{"compound": "Pb2Zn3S5", "space_group": "R3m", "system": "at 4.5 GPa", "method": "GW (G0W0 from r2SCAN)", "calculated smallest valence-to-conduction band gap at the same k-point [eV]": 1.618}
{"compound": "Ta2WVO8", "space_group": "P3m1", "method": "rev-vdW-DF2", "remark": "doubtful", "density of electronic states g(E) within roughly 0.4 eV on either side of the Fermi level [states/eV per atom]": 0.426, "spin polarization near the Fermi level [%]": -13.53}
{"compound": "Bi1 Sb1 Sc2 Te6", "space_group": "No. 8", "method": "r2SCAN+D3(BJ)", "density [g/cm^3]": 6.239, "average nearest-neighbor distance ⟨dNN⟩ [Å]": 2.926, "a [Å]": 20.62, "length of lattice vector b [Å]": 4.220, "lattice parameter c [Å]": 7.310, "lattice parameter β (conventional cell) [degrees]": 96.80}
{"compound": "HfNbF6", "space_group": "Fm-3m", "system": "-1% biaxial strain in the (111) plane", "method": "r2SCAN-L", "density of electronic states g(E) within roughly 0.2 eV on either side of the Fermi level [states/eV per atom]": 1.389}
{"compound": "La2 Ni1 O6 Ti1", "space_group": "No. 148", "method": "HSEsol", "remark": "not the ground state", "calculated band gap [eV]": 4.15}
{"compound": "S4 Sn2 Te2 Zr1", "space_group": "No. 164", "system": "[11-20] axis strained uniaxially by -2.25%", "method": "BEEF-vdW", "calculated band gap [eV]": 0.00}
{"compound": "O1 Sc1 Sn1", "space_group": "No. 129", "method": "GGA-PBEsol", "mean atomic volume [Å3/atom]": 17.1}
{"compound": "Cd2 Hg3 Te5", "space_group": "No. 119", "method": "r²SCAN", "remark": "doubtful: the gap is so narrow that the bands may be crossed or inverted", "calculated band gap [eV]": 0.10}